Computed values

At the DFT-PBEsol level, polar orthorhombic (Pca21) Hf0.5Zr0.5O2 with Sc on 6.25% of the cation sites and compensating vacancies on 1.56% of the O sites ((111) film at -2% biaxial strain, one quasi-random Hf15Zr15Sc2O63 cell, single domain, axis 1 the long one and 3 along the polarization as counted from fluorite) (remark: not checked against measurements) shows an e33 of -1.59 C m⁻², an e31 of -0.83 C m⁻², an e32 of -1.53 C m⁻², an e15 of -0.10 C m⁻² and an e24 of 0.76 C m⁻².
At the LAK with a full core hole on r2SCAN geometries level, an O atom (of a hydroxyl; neighbours Ga at 1.90 Å (which has 4 O), In at 2.28 Å (6 O), In at 2.56 Å (7 O); H at 0.979 Å; 0.98 Å from the defect) at interstitial H (charge +1; as a hydroxyl; nearest metals Ga at 2.4 Å, In at 2.7 Å, Ga at 3.0 Å, Ga at 3.0 Å and In at 3.1 Å) in a-InGaO (In:Ga = 1:1) (broadened by 1 eV, energy scale aligned to the experimental peak of ZnO) (remark: such values missed their lab check; a learned potential made the glass) shows an O K-edge onset energy (σ = 0.25 Mb) of 533.69 eV, a normalized first moment of the O K-edge XAS spectrum over 528–548 eV of 539.37 eV, a 1st peak energy in O K-XANES (of 3 peaks) of 536.4 eV, an O K-edge NEXAFS peak energy (2nd peak out of 3) of 538.5 eV and a position of the 3rd of 3 oxygen K-edge X-ray absorption peaks of 542.1 eV.
At the PBEsol on rescaled r2SCAN geometries level, one N atom captured by the Si monovacancy in IrSi [Pnma, No. 62] (N next to 4 Ir, host Ir displaced off the lattice sites, including the vacancy's formation, N taken from NH3 with release of H2, removed Si referred to the pure element) (remark: not checked against measurements) shows a solution energy without ZPE correction of 5.37 eV and a solution energy including r2SCAN zero-point energy of 4.96 eV.
At the ωB97M-V/SMD//B3LYP-D4 with 12 explicit outer waters and a learned potential's vibrations level, the aqueous conversion of [Ca(H2PO4)(H2O)7]⁺ (square antiprismatic, singlet, ligand bound by 1 phosphoryl O, protonated at phosphoryl O ×2) to [Ca(H2PO4)(H2O)6]⁺ (capped trigonal prismatic, singlet, ligand bound by 1 phosphoryl O, protonated at phosphoryl O ×2) (balanced by liquid water; ligand, in any protonation state: phosphate) (remark: not checked against measurements; unsure by about 10 kJ/mol) shows a Gibbs energy change under standard-state conditions at 25 °C of 9.0 kJ/mol.
At the HSE06 (relaxed in HSE06) level, incorporated water (one molecule, as H2O or two hydroxyls) in amorphous In-Ga-Zn-O with [In]:[Ga]:[Zn] = 1:2:1 (at a site beside a void where it rests at charge 0 as two hydroxyls, with O bonded to Ga at 2.06 Å, In at 2.19 Å, In at 2.39 Å, and O bonded to Ga at 1.90 Å, Zn at 2.20 Å, Zn at 2.32 Å) (remark: a learned potential made the glass; not checked against measurements, and a related check on crystals missed; one site in one model; includes a lasting rearrangement of the glass) shows an energy of the hydroxyl pair with respect to the undissociated molecule of -0.93 eV.
At the r2SCAN-D4/SMD//B3LYP-D4 level, the aqueous cleavage of the Si-N bond of SiF2-NH in the ring SiF2NH(SiH2NH)2 (a cluster model of silicon nitride) by OH⁻ (3 further explicit waters, etchant at 1 mol/L, associative path) (remark: this method missed its lab check; the change with temperature is unreliable; ωB97M-V's Si-N barriers are far below those from measured etch rates) shows a log10 k (Eyring, per bond, k in s⁻¹, 80 °C, 1 M etchant) of 3.9.
According to r2SCAN+rVV10//rev-vdW-DF2, CpH adsorbed on Si-terminated NbSi2(10-12) (remark: the same calculation in rev-vdW-DF2 missed its lab check on binding energies) has a G_ads (harmonic), 10 Pa, 200 °C of -0.20 eV, a G_ads (harmonic), 10 Pa, 300 °C of 0.09 eV and a G_ads (harmonic), 10 Pa, 400 °C of 0.37 eV.
According to HSE06 on r2SCAN geometries, an O atom (bonded to 4 In and 1 Zn at 2.09 to 2.51 Å) in amorphous In-Zn oxide (In:Zn = 2:1) (defect-free, quenched sample 1) (remark: such values missed their lab check; a learned potential made the glass) has a C_Q(¹⁷O) of 1.79 MHz.
At the ωB97M-V/SMD//B3LYP-D4 with no outer waters level, [Ti(C5HF6O2)(OH)3(H2O)] dissolved in water (distorted octahedral, singlet, ligand bound by 2 carbonyl O; ligand, in any protonation state: hexafluoroacetylacetonate) shows a lowest Wiberg bond order from Ti to the ligand's carbonyl O of 0.32, a highest Wiberg bond order from Ti to the ligand's carbonyl O of 0.36, a minimum Ti–OH Wiberg bond order of 0.98, a maximum Ti–OH Wiberg bond index of 1.00 and a Wiberg bond index (WBI) of the Ti–water bond of 0.23.
At the CCSD(T)//PBE0-D3(BJ) level, the gas-phase reaction AlH(CH3)2 → AlH(CH2) + CH4 (remark: the same calculation in ωB97M-V missed its lab check on main-group barriers) shows a ΔH‡(298 K), single step of 321.4 kJ/mol.
According to DFT-HSE06, V_O with 2 added H near the a-SiO2/a-InGaZnO4 interface (5.6 Å into the a-SiO2 from interface 1) (remark: one site in one model) has a net spin magnetic moment in charge state 0 of 0.00 μ_B.
According to ωB97X-D3(BJ), the transition state of the gas-phase reaction MoH2Cp2 + SiH3NHSiH3 → MoH(N(SiH3)2)Cp2 + H2 (singlet path; second reactant: a molecular model of an imide bridge; surface modeled: silicon nitride) has an absolute frequency of the imaginary mode of 642 cm-1, an additional inter-reactant Mo–H bond distance of 2.36 angstrom, a Mo-H Mayer bond order (extra bond between the reactants) of 0.18 and a Hirshfeld partial charge summed over the first reactant's atoms of 0.66 e.
At the RPBE level, the bcc Mo Σ3(111)[1-10] symmetric tilt grain boundary with interstitial N (1 N atom per 0.17 nm² of GB, loaded normal to the GB at 0 K, lateral dimensions fixed, 30-site bicrystal, minimum width 4.5 Å, GB spacing 14 Å, strain relative to the clean bicrystal length, tension positive) shows a normal stress at 18% strain of 29.8 GPa and a normal stress at 18.75% strain of 30.4 GPa.
According to DFT-r2SCAN, TiAl [P4/mmm, No. 123] (L10 structure, in tension along [001], other stresses relaxed) (remark: past the first instability in r2SCAN) has a d(Ti–Al) of the most stretched bond at tensile strain ε = 35% of 3.325 angstrom, a d(Ti–Al) of the most stretched bond at tensile strain ε = 37.5% of 3.365 angstrom, a d(Ti–Al) of the most stretched bond at tensile strain ε = 40% of 3.406 angstrom, a d(Ti–Al) of the most stretched bond at tensile strain ε = 42.5% of 3.448 angstrom and a d(Ti–Al) of the most stretched bond at tensile strain ε = 45% of 3.489 angstrom.
According to transition-state theory on r2SCAN+rVV10, the reaction MoOF4 → MoF4* + O* at a full inhibitor layer of acetylacetone (enol) (bound by Hacac → C5H7O2* + ½ H2; 2.7 per nm²), less one molecule per cell, on W (110), bare (at a gas pressure of 10 Pa, in a 1.48 nm² simulation cell) (remark: not checked against measurements; with estimated vibrations) has an activation energy for reaction out of the adsorbed state from the Arrhenius equation at 400 °C of 0.35 eV, a log10 of the pre-exponential factor for the reaction from the adsorbed state in s⁻¹ at 400 °C of 13.2, a log10 of the rate constant from the adsorbed state in s⁻¹ at 400 °C of 10.7, a log10(k_−1/s⁻¹) for the reverse step at 400 °C of 5.3 and a decadic logarithm of the reaction probability per incident molecule at 400 °C of 0.0.
According to ωB97X-D3(BJ), gaseous Si(vinyl)F2⁺ (singlet, cation of: difluoro(vinyl)silicon) has a Hirshfeld charge on Si of 0.91 e, a q_Hirshfeld(vinyl) of 0.27 e and a Hirshfeld charge q(F) per atom of -0.09 e.